{"formula": "monoclinic LaCuTeS", "sg": "P2_1/c, no. 14", "xc": "r2SCAN shifted to the HSE06 gap", "RI (long-wavelength limit)": 3.17, "high-frequency dielectric constant": 10.0, "real part of the complex refractive index at 589 nm": 3.78, "birefringence in the long-wavelength limit": 0.179, "optical birefringence at 589 nm": 0.464, "lowest photon energy with direct absorption coefficient α_dir ≥ 1 μm⁻¹ [eV]": 1.10}
{"formula": "orthorhombic SbSeBr", "sg": "Pnma, no. 62", "xc": "r2SCAN+rVV10 shifted to the HSE06 gap", "RI (long-wavelength limit)": 2.99, "high-frequency dielectric constant": 8.91, "real part of the complex refractive index at 589 nm": 3.46, "birefringence in the long-wavelength limit": 0.390, "optical birefringence at 589 nm": 0.536, "lowest photon energy with direct absorption coefficient α_dir ≥ 1 μm⁻¹ [eV]": 2.26}
{"formula": "triclinic C18H36N8O8S2", "sg": "P-1, no. 2", "xc": "r2SCAN+rVV10 shifted to the HSE06 gap", "RI (long-wavelength limit)": 1.69, "high-frequency dielectric constant": 2.86, "real part of the complex refractive index at 589 nm": 1.72, "birefringence in the long-wavelength limit": 0.280, "optical birefringence at 589 nm": 0.309, "ν_d": 33}
{"formula": "Ca3HgF8", "sg": "Pm-3m", "xc": "r2SCAN shifted to the HSE06 gap", "RI (long-wavelength limit)": 1.54, "high-frequency dielectric constant": 2.36, "real part of the complex refractive index at 589 nm": 1.55, "ν_d": 68, "lowest photon energy with direct absorption coefficient α_dir ≥ 1 μm⁻¹ [eV]": 6.44, "calculated excess of the optical onset over the energy gap [eV]": 1.10}
{"formula": "orthorhombic TiSi2O6", "sg": "Pbca, no. 61", "xc": "r2SCAN shifted to the HSE06 gap", "RI (long-wavelength limit)": 1.66, "high-frequency dielectric constant": 2.74, "real part of the complex refractive index at 589 nm": 1.68, "birefringence in the long-wavelength limit": 0.056, "optical birefringence at 589 nm": 0.062, "ν_d": 42}
{"formula": "tetragonal K2NiPuO6", "sg": "I4/mmm, no. 139", "xc": "r2SCAN+U shifted to the HSE06 gap", "RI (long-wavelength limit)": 3.05, "high-frequency dielectric constant": 9.31, "real part of the complex refractive index at 589 nm": 2.46, "birefringence in the long-wavelength limit": 0.995, "optical birefringence at 589 nm": 0.053, "lowest photon energy with direct absorption coefficient α_dir ≥ 1 μm⁻¹ [eV]": 1.30}
{"formula": "orthorhombic SrSnO2", "sg": "Pmmn, no. 59", "xc": "r2SCAN+rVV10 shifted to the HSE06 gap", "RI (long-wavelength limit)": 2.26, "high-frequency dielectric constant": 5.12, "birefringence in the long-wavelength limit": 0.393, "optical birefringence at 589 nm": 0.172, "lowest photon energy with direct absorption coefficient α_dir ≥ 1 μm⁻¹ [eV]": 1.89, "calculated excess of the optical onset over the energy gap [eV]": 0.10}
{"formula": "tetragonal BeIn2S4", "sg": "I-42m, no. 121", "xc": "r2SCAN shifted to the HSE06 gap", "RI (long-wavelength limit)": 2.33, "high-frequency dielectric constant": 5.42, "real part of the complex refractive index at 589 nm": 2.46, "birefringence in the long-wavelength limit": 0.027, "optical birefringence at 589 nm": 0.036, "ν_d": 12}
{"formula": "AlSbO4", "sg": "I41md", "xc": "r2SCAN shifted to the HSE06 gap", "RI (long-wavelength limit)": 1.86, "high-frequency dielectric constant": 3.46, "real part of the complex refractive index at 589 nm": 1.89, "birefringence in the long-wavelength limit": 0.088, "optical birefringence at 589 nm": 0.088, "ν_d": 48}
{"formula": "monoclinic K2NaInBr6", "sg": "P2_1/c, no. 14", "xc": "r2SCAN+rVV10 shifted to the HSE06 gap", "RI (long-wavelength limit)": 1.80, "high-frequency dielectric constant": 3.24, "real part of the complex refractive index at 589 nm": 1.85, "birefringence in the long-wavelength limit": 0.002, "optical birefringence at 589 nm": 0.003, "ν_d": 24}
{"formula": "monoclinic LiBaPuO5", "sg": "C2/c, no. 15", "xc": "r2SCAN shifted to the HSE06 gap", "RI (long-wavelength limit)": 2.07, "high-frequency dielectric constant": 4.28, "real part of the complex refractive index at 589 nm": 2.17, "birefringence in the long-wavelength limit": 0.070, "optical birefringence at 589 nm": 0.051, "ν_d": 13}
{"formula": "monoclinic Cs3NpBr6", "sg": "P2_1/c, no. 14", "xc": "r2SCAN+rVV10 shifted to the HSE06 gap", "RI (long-wavelength limit)": 1.65, "high-frequency dielectric constant": 2.73, "real part of the complex refractive index at 589 nm": 1.68, "birefringence in the long-wavelength limit": 0.020, "optical birefringence at 589 nm": 0.023, "ν_d": 40}
{"formula": "(NH4)2TiP4O13", "sg": "P-1", "xc": "r2SCAN+rVV10 shifted to the HSE06 gap", "RI (long-wavelength limit)": 1.65, "high-frequency dielectric constant": 2.73, "real part of the complex refractive index at 589 nm": 1.68, "birefringence in the long-wavelength limit": 0.053, "optical birefringence at 589 nm": 0.063, "ν_d": 37}
{"formula": "rhombohedral Na2MoBr6", "sg": "R-3, no. 148", "xc": "r2SCAN+U+rVV10 shifted to the HSE06 gap", "RI (long-wavelength limit)": 2.13, "high-frequency dielectric constant": 4.52, "real part of the complex refractive index at 589 nm": 2.02, "birefringence in the long-wavelength limit": 0.046, "optical birefringence at 589 nm": 0.144, "lowest photon energy with direct absorption coefficient α_dir ≥ 1 μm⁻¹ [eV]": 1.45}
{"formula": "monoclinic CsLiCl2F8", "sg": "C2/m, no. 12", "xc": "r2SCAN shifted to the HSE06 gap", "RI (long-wavelength limit)": 1.65, "high-frequency dielectric constant": 2.73, "real part of the complex refractive index at 589 nm": 1.68, "birefringence in the long-wavelength limit": 0.422, "optical birefringence at 589 nm": 0.458, "ν_d": 32}
{"formula": "tetragonal NaNbO3", "sg": "P4/mbm, no. 127", "xc": "r2SCAN shifted to the HSE06 gap", "RI (long-wavelength limit)": 2.22, "high-frequency dielectric constant": 4.95, "real part of the complex refractive index at 589 nm": 2.33, "birefringence in the long-wavelength limit": 0.009, "optical birefringence at 589 nm": 0.010, "ν_d": 15}
{"formula": "trigonal GaSnTaO6", "sg": "P-31c, no. 163", "xc": "r2SCAN shifted to the HSE06 gap", "RI (long-wavelength limit)": 2.07, "high-frequency dielectric constant": 4.27, "real part of the complex refractive index at 589 nm": 2.11, "birefringence in the long-wavelength limit": 0.077, "optical birefringence at 589 nm": 0.079, "ν_d": 33}
{"formula": "trigonal MnThBr6", "sg": "P-31m, no. 162", "xc": "r2SCAN+U+rVV10 shifted to the HSE06 gap", "RI (long-wavelength limit)": 1.91, "high-frequency dielectric constant": 3.66, "real part of the complex refractive index at 589 nm": 1.97, "birefringence in the long-wavelength limit": 0.097, "optical birefringence at 589 nm": 0.107, "ν_d": 24}
{"formula": "orthorhombic HoCoO3", "sg": "Pnma, no. 62", "xc": "r2SCAN+U shifted to the HSE06 gap", "RI (long-wavelength limit)": 2.34, "high-frequency dielectric constant": 5.46, "real part of the complex refractive index at 589 nm": 2.46, "birefringence in the long-wavelength limit": 0.048, "optical birefringence at 589 nm": 0.060, "ν_d": 13}
{"formula": "BaCu2P2Se6", "sg": "P-1", "xc": "r2SCAN+rVV10 shifted to the HSE06 gap", "RI (long-wavelength limit)": 2.68, "high-frequency dielectric constant": 7.17, "real part of the complex refractive index at 589 nm": 3.05, "birefringence in the long-wavelength limit": 0.480, "optical birefringence at 589 nm": 0.702, "lowest photon energy with direct absorption coefficient α_dir ≥ 1 μm⁻¹ [eV]": 2.25}
{"formula": "Na2TlFeO4", "sg": "P2/m", "xc": "r2SCAN+U shifted to the HSE06 gap", "RI (long-wavelength limit)": 2.07, "high-frequency dielectric constant": 4.28, "real part of the complex refractive index at 589 nm": 2.16, "birefringence in the long-wavelength limit": 0.202, "optical birefringence at 589 nm": 0.243, "lowest photon energy with direct absorption coefficient α_dir ≥ 1 μm⁻¹ [eV]": 3.34}
{"formula": "rhombohedral Fr2AmTe3O12", "sg": "R-3m, no. 166", "xc": "r2SCAN shifted to the HSE06 gap", "RI (long-wavelength limit)": 1.89, "high-frequency dielectric constant": 3.58, "real part of the complex refractive index at 589 nm": 1.94, "birefringence in the long-wavelength limit": 0.082, "optical birefringence at 589 nm": 0.104, "ν_d": 25}
{"formula": "K2TlLaBr6", "sg": "R3", "xc": "r2SCAN shifted to the HSE06 gap + spin-orbit coupling", "RI (long-wavelength limit)": 1.75, "high-frequency dielectric constant": 3.07, "real part of the complex refractive index at 589 nm": 1.79, "birefringence in the long-wavelength limit": 0.017, "optical birefringence at 589 nm": 0.019, "ν_d": 26}
{"formula": "orthorhombic Rb2KCaBr5", "sg": "Immm, no. 71", "xc": "r2SCAN+rVV10 shifted to the HSE06 gap", "RI (long-wavelength limit)": 1.63, "high-frequency dielectric constant": 2.66, "real part of the complex refractive index at 589 nm": 1.66, "birefringence in the long-wavelength limit": 0.013, "optical birefringence at 589 nm": 0.015, "ν_d": 34}
{"formula": "monoclinic PbBOF3", "sg": "P2_1/c, no. 14", "xc": "r2SCAN shifted to the HSE06 gap + spin-orbit coupling", "RI (long-wavelength limit)": 1.78, "high-frequency dielectric constant": 3.16, "real part of the complex refractive index at 589 nm": 1.80, "birefringence in the long-wavelength limit": 0.022, "optical birefringence at 589 nm": 0.025, "ν_d": 42}
{"formula": "wolframite-type ScTaO4", "sg": "P2/c", "xc": "r2SCAN shifted to the HSE06 gap", "RI (long-wavelength limit)": 2.08, "high-frequency dielectric constant": 4.34, "real part of the complex refractive index at 589 nm": 2.13, "birefringence in the long-wavelength limit": 0.081, "optical birefringence at 589 nm": 0.087, "ν_d": 37}
{"formula": "orthorhombic Sr4Nb2O9", "sg": "Immm, no. 71", "xc": "r2SCAN shifted to the HSE06 gap", "RI (long-wavelength limit)": 1.98, "high-frequency dielectric constant": 3.92, "real part of the complex refractive index at 589 nm": 2.03, "birefringence in the long-wavelength limit": 0.016, "optical birefringence at 589 nm": 0.018, "ν_d": 30}
{"formula": "tetragonal NaOsO4", "sg": "I4_1/a, no. 88", "xc": "r2SCAN shifted to the HSE06 gap", "RI (long-wavelength limit)": 2.13, "high-frequency dielectric constant": 4.53, "real part of the complex refractive index at 589 nm": 2.09, "birefringence in the long-wavelength limit": 0.025, "optical birefringence at 589 nm": 0.511, "lowest photon energy with direct absorption coefficient α_dir ≥ 1 μm⁻¹ [eV]": 2.02}
{"formula": "orthorhombic Y2NpN4", "sg": "Pbam, no. 55", "xc": "r2SCAN shifted to the HSE06 gap", "RI (long-wavelength limit)": 2.69, "high-frequency dielectric constant": 7.26, "real part of the complex refractive index at 589 nm": 2.85, "birefringence in the long-wavelength limit": 0.069, "optical birefringence at 589 nm": 0.061, "lowest photon energy with direct absorption coefficient α_dir ≥ 1 μm⁻¹ [eV]": 2.89}
{"formula": "monoclinic LaCrSbO6", "sg": "Cc, no. 9", "xc": "r2SCAN+U shifted to the HSE06 gap", "RI (long-wavelength limit)": 2.02, "high-frequency dielectric constant": 4.09, "real part of the complex refractive index at 589 nm": 2.09, "birefringence in the long-wavelength limit": 0.085, "optical birefringence at 589 nm": 0.105, "ν_d": 16}
{"formula": "Sr3Si2B6O16", "sg": "P-1", "xc": "r2SCAN shifted to the HSE06 gap", "RI (long-wavelength limit)": 1.65, "high-frequency dielectric constant": 2.73, "real part of the complex refractive index at 589 nm": 1.66, "birefringence in the long-wavelength limit": 0.024, "optical birefringence at 589 nm": 0.025, "ν_d": 86}
{"formula": "orthorhombic HfO2", "sg": "P2_12_12, no. 18", "xc": "r2SCAN shifted to the HSE06 gap", "RI (long-wavelength limit)": 2.13, "high-frequency dielectric constant": 4.53, "real part of the complex refractive index at 589 nm": 2.16, "birefringence in the long-wavelength limit": 0.097, "optical birefringence at 589 nm": 0.101, "ν_d": 49, "measured": "HfO2 (phase not stated): refractive index 1.95 (infrared), electronic permittivity 4 (refractive index squared)"}